Computed values

We ran optB88-vdW//rev-vdW-DF2 on *CH₃OH → *CH₃O + *H on N(CH₃)₂*-precovered Mo(321), 3.6 N(CH₃)₂* nm⁻² (1.11 nm² cell) (remark: not checked against measurements) and found that its ΔE of reaction with adsorbates at infinite separation is -1.82 eV.